The (010) surface of La5NiTe2 (Pbam) (12.5 Å film) was studied in PBEsol, where its workfunction equals 2.85 eV.

Na2Pb2S3 (C2/m) was studied in PET-MAD-S 1.6 (machine-learned potential), where its bulk modulus B0 equals 25 GPa.

A neutral vacant bismuth site in LiBaBi (P4/nmm) (24-site supercell, all Δμ = 0 relative to the elemental phases) was studied in r2SCAN+rVV10, where its formation enthalpy equals 3.83 eV.

Within r²SCAN, a (001)-oriented surface of Ta₂WMo₈ (C2/m) (20.5 Å thick) is found to have a workfunction of 3.72 eV.

A neutral vacant rubidium site in ferroelectric rubidium dihydrogen orthophosphate (Fdd2) (32-atom supercell) was studied in PBEsol, where its calculated maximum gap around the Fermi energy equals 5.527 eV and its calculated HOMO-LUMO gap equals 0.000 eV.

Within PBEsol, In substituting for Si (next to 8 Nb and 2 Si) in TaNb4Si3 (C2/c) (1 in 12) is found to have a DOS near EF (about ±0.4 eV) of 0.575 states/eV per atom.

A (110)-oriented surface of RuSn (Pm3̄m) (4.5 Å thick) was studied in r²SCAN, where its average nearest-neighbor distance equals 2.754 Å, its vertical distance between the film's topmost and bottommost nuclei equals 2.446 Å and its shortest nearest-neighbor distance equals 2.754 Å.

Within PET-OMat-S (machine-learned potential), a neutral As vacancy (site 4 of 4) in Ga2Al3PAs4 (R3m) (70-atom cell, from the pure elements) is found to have a formation enthalpy of 3.39 eV.

Within PBEsol, Ru₃GaAl₂ (Cmmm) is found to have a min. optical phonon freq. at Γ (imag. as negative) of 87.98 cm^-1.

Within AM05, a neutral vacant bismuth site (site 1 of 2) in ordered Cs₀.₅Rb₀.₅CaBi (P4mm) (24-atom supercell) is found to have a total spin magnetic moment of the cell of 0.993 μB and a largest atomic spin magnetic moment of 0.035 μB.

Within MS-PBEl, La₃CoC₄ (P1̄) is found to have a DOS near EF (about ±0.4 eV) of 0.321 states/eV per atom.

Within PET-OMat-S (machine-learned potential), the (10-10) surface of IrCo4Pt (P-3m1) (6.8 Å film) is found to have a surface energy of 2.27 J m⁻².

Within TM, neutral antisite palladium on the iron sublattice in a sheet of FePd₂O₆ (36-atom supercell) is found to have a DOS near EF (about ±0.4 eV) of 0.186 states/eV per atom, a DOS spin polarization near EF of -92.17 %, a total spin magnetic moment of the cell of 6 μB and a largest atomic spin magnetic moment of 1.808 μB.

Within PBEsol, Pt₂Pd₁₂CdAg (I4/mmm) is found to have a DOS near EF (about ±0.4 eV) of 1.374 states/eV per atom.

Sb substituting for Te in Hf3S3Se2Te (P3m1) (1 in 4) was studied in HSE06+D3(BJ), where its DOS near EF (about ±0.4 eV) equals 0.120 states/eV per atom.

HfCu₄Zn (F4̄3m) was studied in PBEsol, where its DOS near EF (about ±0.4 eV) equals 0.293 states/eV per atom.

Within HSEsol, a (112̄0)-oriented surface of LaAu₄AgGa₂ (R3̄m) (4.4 Å thick) (remark: doubtful: it includes the strain energy of another functional's geometry) is found to have a surface energy of 0.95 J m⁻².

A (110)-oriented surface of Fe₅Co₃PdNi (P4mm) (3.8 Å thick) was studied in HISS, where its DOS near EF (about ±0.2 eV) equals 0.183 states/eV per atom, its DOS spin polarization near EF equals 36.06 % and its largest atomic spin magnetic moment equals 3.391 μB.

A (100)-oriented surface of SrNiGe₂ (Cmmm) (4.1 Å thick) was studied in HSE06, where its calculated band gap equals 0.00 eV.

Within r²SCAN, Au₂Ag₂GaSn₇ (P1) (middle pair) is found to have a DOS near EF (about ±0.4 eV) of 0.400 states/eV per atom and a binding energy Eb of the defect pair (negative for attraction) of -0.054 eV.

Bi substituting for Ir in CaIrO3 (Cmcm) (1 in 6) was studied in r²SCAN, where its DOS near EF (about ±0.4 eV) equals 0.433 states/eV per atom.

Within r²SCAN, neutral antisite selenium on the indium sublattice in a sheet of InSbSSe₂ (35-atom supercell) (remark: doubtful) is found to have an E_vac − E_VBM of 5.09 eV.

Within PBEsol, a (112̄0)-oriented surface of CoAg₂Cu (R3m) (6.8 Å thick) is found to have a surface energy of 1.30 J m⁻².

A neutral Ag vacancy in AgCu4Sn (F-43m) (24-atom cell, from the pure elements) was studied in PBEsol, where its formation enthalpy equals 0.94 eV.